First-principles data

## amorphous ternary oxide containing indium and gallium in a mole ratio of 1 to 2, O atom (bonded to 3 Ga; 1.68 Å from the defect) at an O vacancy with one H 3.4 Å away (charge +1; as H on metal; the missing O was bonded to 1 In and 3 Ga; the metals nearest to the vacant site are Ga at 1.8 Å, Ga at 2.0 Å, Ga at 2.2 Å, In at 2.7 Å and Ga at 3.3 Å)
r²SCAN results
remark: not checked against measurements; a learned potential made the glass; without the cell's charged background, about 0.2 eV higher per unit of positive charge; with the core hole its sign may differ
initial-state oxygen 1s core-electron binding energy minus its mean value in the film without defects: 0.14 eV
O 1s binding energy shift without final-state effects, relative to the same atom in the absence of the defect: -0.15 eV

## Si(111) with singly terminated top-layer atoms (0.9 per nm² carrying I instead of H, any others keeping H), recoil ejection of SiI from the surface, T = 0 K, supercell area 1.15 nm², outward normal recoil of the whole SiI species, with its Si atom 2.49 Å deeper than the topmost atom and 3 Si–Si bonds to the surface
RPBE on r2SCAN geometries results
remark: the same calculation in r2SCAN missed its lab check on differences between elements' cohesive energies
unrelaxed removal energy of neutral SiI (all atoms fixed): 5.32 eV

## sublimation Al2(tBu)4(CH5N2)2(s) → Al2(tBu)4(CH5N2)2(g) (CH5N2 has SMILES CN[NH-]), molecular solid, P21/c, 4 f.u. per primitive cell, assumed isostructural with the gallium analogue
PBE0-D4//rev-vdW-DF2 results
remark: the same calculation in rev-vdW-DF2 missed its lab check on differences between like compounds
static sublimation energy without vibrational contributions: 114.1 kJ/mol
enthalpy of sublimation at 298 K, estimated as the static sublimation energy minus 2RT: 109.2 kJ/mol
D4 vdW part of the vibrationless sublimation energy: 129.1 kJ/mol

## wurtzite zinc monoxide (P6₃mc, No. 186), Pb dopant on a Zn site (Pb_Zn), charge +1, spin 1/2, about C3v symmetry, nucleus: Zn with 4 O at 1.97 to 1.98 Å, 5.24 Å from the atom with the most spin
r2SCAN on HSE06 geometries results
⁶⁷Zn quadrupolar coupling constant C_Q: 1.88 MHz
Voronoi spin population of the atom: 0.001 electrons

## amorphous Ga-Zn oxide (Ga:Zn = 1:5), O atom (bonded to 1 Ga and 3 Zn; 3.16 Å from the defect) at an O vacancy with one H 2.4 Å away (charge -1; as H on metal; the missing O was bonded to 4 Zn; the metals nearest to the vacant site are Zn at 1.6 Å, Zn at 1.6 Å, Zn at 1.8 Å, Zn at 2.3 Å and Zn at 3.2 Å)
LAK on r2SCAN geometries results
remark: such values missed their lab check; a learned potential made the glass; the structure isn't a minimum in HSE06; it may ionize in a larger cell; metals trap two of the electrons, and in HSE06 such forms are almost never as stable as charge +1
oxygen-17 quadrupolar coupling C_Q: 3.03 MHz

## the reaction (CH3)2NNH2* → N(CH3)2* + NH2* on Ru(0001) precovered with 1.3 hfac per nm², 1.59 nm² cell, hfac: hexafluoroacetylacetonate
r2SCAN+rVV10//rev-vdW-DF2 results
remark: the same calculation in rev-vdW-DF2 missed its lab check on clean surfaces' barriers
energy barrier for the surface reaction from the adsorbed initial state: 0.68 eV

## amorphous In-Ga-Zn-O (In:Ga:Zn = 3:1:1), In atom (bonded to 6 O at 2.08 to 2.32 Å) (the 3rd highest in coupling of 3 such), pristine structure from quench run 5
r²SCAN results
remark: such values missed their lab check, which had only other elements; a learned potential made the glass
¹¹⁵In NQCC (C_Q): -271 MHz
asymmetry parameter η of the electric field gradient tensor: 0.78

## oxidation of the Si-Sn bond in the SiGeSn cluster model SiH₃-SnH₃ by aqueous peracetic acid, 3 extra explicit H2O, [etchant] = 1 M, multistep oxidation pathway
ωB97M-V/SMD//B3LYP-D4 results
remark: this method missed its lab check
E_el(reactant complex) − E_el(separated reactants): -26.0 kJ/mol
electronic energy change on forming the intermediate adduct from the isolated reactants: 36.5 kJ/mol
E_el(TS2) − E_el(separated reactants) for Sn-O bond formation, Si-Sn and O-O bond cleavage and H transfer: 54.2 kJ/mol
product complex (PC) electronic energy relative to infinitely separated reactants: -463.8 kJ/mol

## MgZn3Se4 (P-43m), Rh on Mg's site, an ordered alloy
DD-RSH-CAM results
distance between Rh and its nearest neighbor Se in the +2 charge state: 2.36 Å
off-center displacement of Rh (charge state +2): 0.11 Å
distance between Rh and its nearest neighbor Se in the +1 charge state: 2.43 Å
off-center displacement of Rh (charge state +1): 0.00 Å
distance between Rh and its nearest neighbor Se in the 0 charge state: 2.51 Å
off-center displacement of Rh (charge state 0): 0.01 Å

## Rh (Fm-3m), free-standing 3.95 nm thick (111) film, 18 atomic layers, 300 K, current along [10-1]
PBEsol on rescaled r2SCAN geometries results
remark: not checked against measurements; functionals differ widely on its moments
ballistic conductance per unit width at E − E_F = -0.2 eV: 97.9 G₀/nm
ballistic conductance per unit width at E − E_F = -0.1 eV: 95.4 G₀/nm
ballistic conductance per unit width at E − E_F = +0.1 eV: 95.6 G₀/nm
ballistic conductance per unit width at E − E_F = +0.2 eV: 95.3 G₀/nm

## BN (F-43m), C on B's site next to C on N's site, in its lowest form at each charge
DD-r2SCAN results
remark: not checked against measurements
relaxation volume (charge state +1, electron reservoir at the VBM): 0.7 Å^3
relaxation volume for q = +1, E_F at the CBM: 1.3 Å^3
biaxial strain coefficient of the defect formation energy ((001) plane, tensile positive), lowest value over all orientations, charge state +1, Fermi energy at the valence-band edge: -64 meV/%
largest (most positive) strain derivative of the formation energy among defect orientations, (001) biaxial tension, charge state +1, Fermi level at the valence band maximum: -13 meV/%
dE_f/dε for uniaxial stress ∥ [110] (ε > 0 in tension, q = +1, E_F = E_VBM, min. over orientations): -33 meV/%
strain coefficient of the formation energy (tension positive) for uniaxial loading along [110] with free lateral relaxation, most positive over orientations, charge +1, Fermi level at E_V: 6 meV/%

## reactant complex of the gas-phase abstraction Ir(Me-amd)(CO)2 + OH → Ir(CH3NC(CH3)NCH2)(CO)2 + H2O, doublet; Me-amd: N,N'-dimethylacetamidinate
ωB97X-D3(BJ) results
carbon–hydrogen distance for the bond that the reaction cleaves: 1.10 Å
Mayer bond order (MBO) of the C–H bond cleaved during the reaction: 0.95
O–H distance (bond formed in the reaction): 2.92 Å
MBO of the O–H bond that forms in the reaction: 0.00

## cubic diamond (carbon), Hf at a substitutional site (Hf_C), spin magnetic moments of 0 and 1 μB in charge states 0 and -1, respectively
r²SCAN results
remark: one charge would lose its carrier to a band; from an extrapolated curve; such values missed their lab check
relaxation energy in charge state -1, from the equilibrium geometry of charge state 0: 0.41 eV
Huang–Rhys factor in charge state -1, starting from the geometry of charge state 0: 23

## baddeleyite (zirconium oxide), Au dopant on a Zr site (Au_Zr), charge 0, spin 1/2, about C1 symmetry, nucleus: Zr with 7 O at 2.08 to 2.18 Å, 2.08 Å from the atom with the most spin
HSE06 results
remark: this charge is never the stable one; the isotropic part is numerically unsure by about 3 MHz; the isotropic part lacks core polarization
A(⁹¹Zr) principal value (smallest in magnitude): 12.6 MHz
A(⁹¹Zr) principal value (middle in magnitude): 13.7 MHz
A(⁹¹Zr) principal value (largest in magnitude): 14.4 MHz

## amorphous ternary oxide containing indium and zinc in a mole ratio of 1 to 1, Zn atom (with a share of the trapped electrons; neighbours O at 1.98 and 1.98 Å; H at 1.67 Å; nearest metal In at 2.57 Å; 1.53 Å from the defect) at an O vacancy with one H 2.0 Å away (charge -1; as H on metal; the missing O was bonded to 3 In and 1 Zn; the metals nearest to the vacant site are Zn at 1.5 Å, In at 2.0 Å, In at 2.3 Å, In at 2.8 Å and In at 3.0 Å)
r²SCAN results
remark: such values missed their lab check; a learned potential made the glass; it may ionize in a larger cell; metals trap two of the electrons, and in HSE06 such forms are almost never as stable as charge +1
C_Q(⁶⁷Zn): -8.6 MHz
asymmetry parameter η of the electric field gradient tensor: 0.47

## pristine Ir(111), surface Ir atom (bonded to H and 9 Ir; level with the adsorbate-free surface's top heavy atom; one of 2 alike) beside the adsorbed product of the step C5H5* → C5H4* + H* (earlier: Cp is adsorbed alone), coverage 0.98 × 10¹⁴ cm⁻²
r2SCAN ΔSCF on r2SCAN+rVV10 geometries results
remark: its lab check passed, but had no case like this; the product may have lower forms
BE(Ir 4f7/2) relative to the Fermi edge with single-line experimental calibration: 60.28 eV
binding energy offset of the iridium 4f7/2 photoemission peak from the substrate's own peak: -0.52 eV
Ir 4f7/2 XPS shift due to initial-state effects, measured from the substrate's own peak: -0.54 eV
core-hole screening contribution to the Ir 4f7/2 BE shift relative to the substrate signal: 0.02 eV

## •Ge≡Si3 dangling-bond center close to the SiO₂/relaxed Si₀.₇₅Ge₀.₂₅(001) interface, 0.5 Å into the Si0.75Ge0.25 from interface 2, total charge 0, reaction: Ge• + H2O → Ge-OH + H
HISS + transition-state theory with a kT/h prefactor results
remark: one path at one site in one model; the released atom ends up bonded, not free; an end point may not be fully relaxed; not checked against measurements
base-10 logarithm of the reverse rate constant (s⁻¹) including zero-point energy at 125 °C: 2.9
base-10 logarithm of the reverse rate constant (s⁻¹) including zero-point energy at 400 °C: 7.2

## beta-gallia (C2/m, No. 12), Li–Al complex (Li_Ga–Al_Ga), charge +1, spin 3/2, on the Ga site with 4 O at a mean 1.84 Å and the Ga site with 6 O at a mean 2.00 Å, about C1 symmetry, nucleus: O with 1 Al at 1.94 Å, 1 Li at 1.94 Å and 1 Ga at 2.05 Å, with the most spin
r2SCAN on HSE06 geometries results
remark: the ground state is unsure; in a test radical the isotropic part was over 25% off the all-electron value
isotropic ¹⁷O HFCC: -33.9 MHz
¹⁷O anisotropic hfi parameter (A∥ − a)/2: -41.9 MHz

## clean Ge(001)-2×1, band of the Ge-H stretch of GeH bonded to three Ge (one mode per cell) at the reacting site after the step SiH2Cl2(g) → SiHCl2* + H* (at the two atoms of one dimer (bare Ge and bare Ge)), 2.6 nm² cell
GGA-PBEsol results
remark: not checked against measurements; the product may have lower forms
absolute IR intensity A per cell (E-field perpendicular to the surface): 15 km/mol

## amorphous In2O3, In atom (bonded to 6 O; 3.16 Å from the defect) at an O vacancy holding two H (charge +2; as one H on metal and a hydroxyl; the missing O was bonded to 3 In; nearest metals In at 2.2 Å, In at 2.3 Å, In at 2.4 Å, In at 3.2 Å and In at 3.2 Å)
r²SCAN results
remark: such values missed their lab check, which had only other elements; a learned potential made the glass
¹¹⁵In NQCC (C_Q): -71 MHz
asymmetry parameter η of the electric field gradient tensor: 0.16

## bare anatase TiO₂ (001) slab, etch step *TiCl3 + HCl(g) → *TiCl3-Cl + H (on 1 Cl) (HCl splitting its H-Cl bond; once the site has reacted with 3 HCl), cell area 1.28 nm²
r2SCAN+rVV10 results
remark: the saddle covers only a later part of the step; the surface is metastable, as it has a lower form
difference in zero-point energy between the transition state and the adsorbed state (TS minus adsorbed): -0.03 eV
ZPE(TS) − ZPE(separated reactants): 0.05 eV

## pristine Ti(0001), ordered monolayer of the thiol C10H5F17S (R-SH → RS* + ½ H2, R = 1H,1H,2H,2H-perfluorodecyl), 2.69 molecules per square nanometre, with 1 in the computational cell
optB88-vdW on rev-vdW-DF2 geometries results
remark: not checked against measurements; r2SCAN+rVV10's magnetism here may be an artefact; without spin, though the layer may be magnetic
reaction energy per molecule relative to the uncoated surface and gas-phase molecules (negative = favorable): -4.07 eV

## single Ir atom adsorbed on the Au(111) surface at a biaxial tensile strain of 3%
transition-state theory on RPBE with r2SCAN+rVV10's prefactor results
remark: not checked against measurements; the adatom is metastable, as it's lower once it enters or rearranges the surface; functionals disagree on its spin; only a scale, as the barrier is under 3 kT
surface-diffusion hop rate per path, lowest-barrier direction, 400 °C: 2e+11 s⁻¹

## amorphous In-Ga-Zn-O (In:Ga:Zn = 2:3:1), O atom (bonded to 2 In and 1 Ga; 2.75 Å from the defect) at interstitial H (charge -1; as H on metal; nearest metals In at 1.8 Å, Zn at 1.9 Å, Ga at 2.3 Å, In at 2.6 Å and In at 3.5 Å)
r²SCAN results
remark: such values missed their lab check; a learned potential made the glass; usually not the lowest form at this charge; includes a lasting rearrangement of the glass
oxygen-17 quadrupolar coupling C_Q: 3.90 MHz
asymmetry parameter η of the electric field gradient tensor: 0.40

## (101) surface of α-cristobalite SiO₂ with 4.9 Q³ silanols/nm², band of the Hf-N stretch of N bonded to two C and Hf (mixed with the N-C stretch of CH2 bonded to C and N; the 2nd highest in wavenumber of 3 such; one mode per cell) at the reacting site after the step O-H* + Hf(NEtMe)4 → O-Hf(NEtMe)3* + HNEtMe, simulation cell of 1.6 nm²
rev-vdW-DF2 results
remark: such values missed their lab check in r2SCAN+rVV10; the product may have lower forms
harmonic vibrational frequency: 505 cm^-1

## copper dialuminide (I4/mcm, No. 140), Y dopant on an Al site (Y_Al)
optB86b-vdW on r2SCAN geometries results
remark: not checked against measurements
Y impurity formation energy, referenced to bulk Y and bulk Al: -0.69 eV

## a single Au adatom on Cu(100) under 1.5% of biaxial compression
GGA-PBEsol results
remark: not checked against measurements
surface migration energy by the hopping mechanism, easiest direction: 0.581 eV
E_a (exchange mechanism, adatom with surface atom): 1.088 eV

## shorted capacitor of wurtzite Al0.67Sc0.33N (0001) on Al(111) and under Ru(0001), 8 cation planes thick, ordered alloy with zigzag chains of the rarer cation, fcc Al and hcp Ru strained to fit the film, abrupt single-domain model
TASK on r2SCAN+rVV10 geometries results
remark: not checked against measurements; an electrode reconstructed
interface-averaged electron Schottky barrier in the up-polarized state minus that in the down-polarized state: 0.25 eV

## added Y atom in a-Zr₄₁Si₁₁N₄₈, initially placed in the largest voids and relaxed, averaged over sites
PBEsol on r2SCAN geometries results
remark: the same calculation in r2SCAN missed its lab check; a learned potential made the glass; other atoms move most in some hops; an estimate, as the glass settled further at some sites; single hops understate the barrier to diffusion
E_sol at the TS of the minimum-barrier hop (vs. bulk Y): 0.24 eV

## LaCl3(10-10), reaction La* + 3 Cl* + 2 PF3(g) → La vacancy + LaCl3(PF3)2(g) at a top La atom (originally bonded to 8 Cl), 1.96 nm² cell
rev-vdW-DF2//r2SCAN+rVV10 results
remark: not checked against measurements
energy change of the overall reaction per etched atom: 3.87 eV

## Ta₂AlC (P6₃/mmc, No. 194), Zn dopant on an Al site (Zn_Al)
PBEsol on r2SCAN geometries results
remark: not checked against measurements
Zn impurity formation energy, referenced to bulk Zn and bulk Al: 0.48 eV

## amorphous In-Ga-Zn oxide (In:Ga:Zn = 2:1:2), O atom (bonded to 2 In and 2 Zn; 3.32 Å from the defect) at interstitial H (charge +1; as a hydroxyl; nearest metals Zn at 2.5 Å, In at 2.7 Å, Zn at 2.7 Å, In at 2.8 Å and In at 3.5 Å)
r²SCAN results
remark: not checked against measurements; a learned potential made the glass; includes a lasting rearrangement of the glass; without the cell's charged background, about 0.2 eV higher per unit of positive charge; with the core hole its sign may differ
initial-state oxygen 1s core-electron binding energy minus its mean value in the film without defects: 0.30 eV
O 1s binding energy shift without final-state effects, relative to the same atom in the absence of the defect: 0.06 eV